First-principles data

Formula & Symmetry & System & Method & Remark & Result \\
\hline
aluminum nitride & - & germanium-lithium pair (Ge_Al–Li_Al), most favourable atomic arrangement for each defect charge & DD-r2SCAN & the spin is unsure; its two charges lie on unlike sites or axes; not checked against measurements & (1+/0) defect level above the top of the valence band 1.17 eV; pressure coefficient of the (+1/0) transition level relative to the valence band maximum -8 meV/GPa; d[E_C − ε(+1/0)]/dP 52 meV/GPa \\
c-indium(III) oxide & - & carbon substituting for oxygen (C_O), N↑ − N↓ equivalent to 0 μB at q = +6 and 1 μB at q = +5 & DD-r2SCAN & it has rearranged away from the named sites; one charge is never the lowest (negative U); an unsure charge correction & (6+/5+) defect level above the top of the valence band 1.95 eV; (6+/5+) defect level below the bottom of the conduction band 1.57 eV \\
monoclinic hafnia & P2_1/c & zirconium-copper pair (Zr_Hf–Cu_i), most favourable atomic arrangement for each defect charge & DFT-HSE06 & not checked against measurements & (2+/1+) defect level above the top of the valence band 2.45 eV; pressure coefficient of the (+2/+1) transition level relative to the valence band maximum -5 meV/GPa; d[E_C − ε(+2/+1)]/dP 6 meV/GPa \\
germanium & - & aluminum-nitrogen pair (Al_Ge–N_Ge), N↑ − N↓ equivalent to 0 μB at q = 0 and 1 μB at q = -1 & DFT-r2SCAN & one charge is never the lowest (negative U); this method missed its lab check & (0/1−) defect level above the top of the valence band 0.35 eV; (0/1−) defect level below the bottom of the conduction band 0.10 eV \\
α-calcium fluoride & - & yttrium substituting for calcium (Y_Ca), spin-polarized, total moment 1 μB at charge state 0 and 0 μB at charge state -1, not the lowest-energy structure but a metastable one at charge state -1 & HISS & one charge is never the lowest (negative U); one charge would lose its carrier to a band; this method missed its lab check & (0/1−) defect level above the top of the valence band 10.61 eV; (0/1−) defect level below the bottom of the conduction band -0.01 eV \\
monoclinic zirconium dioxide & P2_1/c & technetium substituting for zirconium (Tc_Zr), N↑ − N↓ equivalent to 2 μB at q = +1 and 3 μB at q = 0 & DFT-HSE06 & - & (1+/0) defect level above the top of the valence band 1.94 eV; (1+/0) defect level below the bottom of the conduction band 3.35 eV \\
Pb on Sn's site in free-standing monolayer 1T-SnSe2 & - & - & r2SCAN+rVV10+SOC & such values missed their lab check & (2+/1+) defect level above the top of the valence band -0.29 eV; (2+/1+) defect level below the bottom of the conduction band 1.36 eV; Fermi-level position of the +2/+1 charge-state transition, with the vacuum level as zero -6.58 eV; (1+/0) defect level above the top of the valence band -0.55 eV; (1+/0) defect level below the bottom of the conduction band 1.63 eV; Fermi-level position of the +1/0 charge-state transition, with the vacuum level as zero -6.85 eV \\
hafnon (hafnium orthosilicate) & - & tin substituting for hafnium (Sn_Hf), N↑ − N↓ equivalent to 0 μB at q = 0 and 1 μB at q = -1 & HISS & one charge is never the lowest (negative U); this method missed its lab check & (0/1−) defect level above the top of the valence band 6.00 eV; (0/1−) defect level below the bottom of the conduction band 2.21 eV \\
ferroelectric lithium tantalate & R3c & copper substituting for tantalum (Cu_Ta) & DFT-HSE06 & less sure for a partly filled d or f shell; the host's gap is unsure; this method missed its lab check & (3+/2+) defect level above the top of the valence band 1.02 eV; (3+/2+) defect level below the bottom of the conduction band 4.41 eV; (2+/2−) defect level above the top of the valence band 1.60 eV; (2+/2−) defect level below the bottom of the conduction band 3.83 eV; (2−/3−) defect level above the top of the valence band 2.23 eV; (2−/3−) defect level below the bottom of the conduction band 3.20 eV \\
sinoite (disilicon dinitride oxide) & - & aluminum-aluminum pair (Al_Si–Al_Si), most favourable atomic arrangement for each defect charge & DFT-HSE06 & not checked against measurements & (0/1−) defect level above the top of the valence band 0.71 eV; pressure coefficient of the (0/-1) transition level relative to the valence band maximum 10 meV/GPa; d[E_C − ε(0/-1)]/dP 48 meV/GPa \\
substitutional molybdenum on the tungsten sublattice of a suspended 2H-WSe2 monolayer at 2% compressive biaxial strain & - & - & dielectric-dependent range-separated hybrid r2SCAN & a charge is only barely stable; such values missed their lab check & (0/1−) defect level above the top of the valence band 2.63 eV; (0/1−) defect level below the bottom of the conduction band 0.04 eV; Fermi-level position of the 0/-1 charge-state transition, with the vacuum level as zero -3.07 eV \\
an extra Rh atom in amorphous Ta3N5 & - & mean over cells' lowest sites & DD-PBE0 on r2SCAN geometries & not checked against measurements; a learned potential made the glass; charge or spin leaves the guest in some cells; a charge between them is left out, as it didn't stay on the guest & (1+/1−) defect level above the top of the valence band 1.60 eV \\
ordered In0.25Al0.75As & P-43m & zirconium substituting for aluminum (Zr_Al), ordered alloy & DD-RSH-CAM & less sure for a partly filled d or f shell; a lower state may be missing; a charge may not be stable; this method missed its lab check & (0/1−) defect level above the top of the valence band 2.20 eV; (0/1−) defect level below the bottom of the conduction band 0.06 eV \\
aluminum arsenide & - & rhenium substituting for aluminum (Re_Al) & G0W0 from r2SCAN + r2SCAN relaxation energies & spin-orbit coupling matters here, and is left out; less sure for a partly filled d or f shell; a charge may not be stable; not converged with the cell's size; not checked against measurements & (0/1−) defect level above the top of the valence band 2.18 eV \\
ordered Hf0.5Zr0.5O2 & Pc & tungsten-vacancy pair (W_Hf–V_O), ordered alloy, lowest-energy configuration for each charge state & DFT-HSE06 & not checked against measurements & (4+/3+) defect level above the top of the valence band 2.99 eV \\
zinc-blende CdTe & F-43m & Re on Cd's site & r2SCAN+rVV10 with HSE06 band edges + a polaron self-interaction correction & spin-orbit coupling matters here, and is left out; less sure for a partly filled d or f shell & (1+/0) defect level above the top of the valence band 1.25 eV; (1+/0) defect level below the bottom of the conduction band 0.32 eV \\
silicon & - & selenium-nickel pair (Se_Si–Ni_i), N↑ − N↓ equivalent to 1 μB at q = +1 and 0 μB at q = 0 & HISS & this method missed its lab check & (1+/0) defect level above the top of the valence band 1.08 eV; (1+/0) defect level below the bottom of the conduction band 0.34 eV \\
ordered AlSb0.125As0.875 & F-43m & oxygen substituting for arsenic (O_As), site 24g of an ordered alloy, 4 Al neighbours, ⟨d⟩ = 2.47 Å & G0W0 from r2SCAN + r2SCAN relaxation energies & not converged with the cell's size; not checked against measurements & (1+/1−) defect level above the top of the valence band 1.13 eV \\
a-In-Ga-O (In:Ga = 3:1) containing an O_i defect & - & site hosting a peroxo group at defect charge 0, one O having In neighbors at 2.11 and 2.13 Å, its partner In at 2.12 Å and Ga at 2.14 Å & DFT-HSE06 & a learned potential made the glass; not checked against measurements, and a related check on crystals missed; one site in one model; includes a lasting rearrangement of the glass & (0/2−) defect level above the top of the valence band 1.44 eV \\
gallium(III) nitride & - & lithium-sulfur pair (Li_Ga–S_N), most favourable atomic arrangement for each defect charge & HSEsol & its two charges lie on unlike sites or axes; not checked against measurements & (0/1−) defect level above the top of the valence band 0.76 eV; pressure coefficient of the (0/-1) transition level relative to the valence band maximum -5 meV/GPa; d[E_C − ε(0/-1)]/dP 42 meV/GPa \\
rhombohedral BTO & R3m & iridium substituting for barium (Ir_Ba) & DD-RSH-CAM & spin-orbit coupling matters here, and is left out; less sure for a partly filled d or f shell; a charge may not be stable & (1+/0) defect level above the top of the valence band 3.26 eV; (1+/0) defect level below the bottom of the conduction band 1.94 eV; (0/1−) defect level above the top of the valence band 3.41 eV; (0/1−) defect level below the bottom of the conduction band 1.78 eV \\
cubic yttria & - & fluorine-silicon pair (F_O–Si_Y), most favourable atomic arrangement for each defect charge & DFT-r2SCAN & its two charges lie on unlike sites or axes; not checked against measurements & (2+/0) defect level above the top of the valence band 3.55 eV; pressure coefficient of the (+2/0) transition level relative to the valence band maximum 28 meV/GPa; d[E_C − ε(+2/0)]/dP -1 meV/GPa \\
interstitial Co inside the layer in free-standing monolayer InSe & - & - & dielectric-dependent range-separated hybrid r2SCAN & such values missed their lab check & (1+/0) defect level above the top of the valence band 2.06 eV; (1+/0) defect level below the bottom of the conduction band 1.12 eV; Fermi-level position of the +1/0 charge-state transition, with the vacuum level as zero -4.88 eV; (0/1−) defect level above the top of the valence band 3.03 eV; (0/1−) defect level below the bottom of the conduction band 0.15 eV; Fermi-level position of the 0/-1 charge-state transition, with the vacuum level as zero -3.92 eV \\
Ge4SeS3 & P-1 & Nb on Ge's site, an ordered alloy, on the 2i site with 3 S neighbours at a mean 2.44 Å & DD-RSH-CAM & less sure for a partly filled d or f shell & (1+/0) defect level above the top of the valence band 0.47 eV; (1+/0) defect level below the bottom of the conduction band 1.10 eV; (0/1−) defect level above the top of the valence band 1.32 eV; (0/1−) defect level below the bottom of the conduction band 0.25 eV \\
two adjacent substitutional N atoms on Te sites within the same Te layer of suspended single-layer 2H-MoTe2 & - & - & DFT-HSE06 & the defect holds the carrier little better than the perfect sheet does; such values missed their lab check & (1−/2−) defect level above the top of the valence band 1.58 eV; (1−/2−) defect level below the bottom of the conduction band -0.01 eV; Fermi-level position of the -1/-2 charge-state transition, with the vacuum level as zero -3.64 eV \\
4H-silicon carbide & - & carbon-vacancy pair (C_Si–V_Si), Si_h–Si_k site pair, M(q = -1) = 3 μ_B, M(q = -2) = 2 μ_B & DFT-HSE06 & the spin is unsure & (1−/2−) defect level above the top of the valence band 2.39 eV; (1−/2−) defect level below the bottom of the conduction band 0.75 eV \\
orthorhombic PZO & - & chromium substituting for zirconium (Cr_Zr) & DFT-HSE06 & less sure for a partly filled d or f shell; a charge may not be stable; the host's gap is unsure; this method missed its lab check & (2−/4−) defect level above the top of the valence band 3.69 eV; (2−/4−) defect level below the bottom of the conduction band 0.23 eV \\
interstitial Ni in a-C:H (36 at.% H) & - & averaged over the lowest-energy site in each cell & HSE06 on r2SCAN geometries & not checked against measurements; the glass is a bond-switching model & (1+/0) defect level above the top of the valence band 0.63 eV; (0/1−) defect level above the top of the valence band 2.95 eV \\
carbon & Fd-3m & aluminum-hydrogen pair (Al_C–H_i), N↑ − N↓ equivalent to 0 μB at q = 0 and 1 μB at q = -1 & DFT-r2SCAN & the pair isn't bound at some charges; this method missed its lab check & (0/1−) defect level above the top of the valence band 3.70 eV; (0/1−) defect level below the bottom of the conduction band 0.66 eV \\
luzonite-type Ga0.75Al0.25As & - & Bi-on-Al substitution, an ordered alloy & G0W0 from r2SCAN + r2SCAN relaxation energies & spin-orbit coupling matters here, and is left out; not converged with the cell's size; not checked against measurements & (2+/1+) defect level above the top of the valence band 0.50 eV; (1+/0) defect level above the top of the valence band 0.97 eV \\
Ge4Se3S & P-1 & Si on Se's site, an ordered alloy, on the 2i site with 3 Ge neighbours at a mean 2.57 Å & r2SCAN+rVV10 with HSE06 band edges & a charge may not be stable & (4+/2+) defect level above the top of the valence band 0.05 eV; (4+/2+) defect level below the bottom of the conduction band 1.41 eV; (2+/0) defect level above the top of the valence band 0.22 eV; (2+/0) defect level below the bottom of the conduction band 1.24 eV \\
ordered In0.75Al0.25As & P-43m & gold substituting for indium (Au_In), ordered alloy & DFT-HSE06 & spin-orbit coupling matters here, and is left out; less sure for a partly filled d or f shell; a charge may not be stable & (1−/2−) defect level above the top of the valence band 0.97 eV; (1−/2−) defect level below the bottom of the conduction band 0.06 eV \\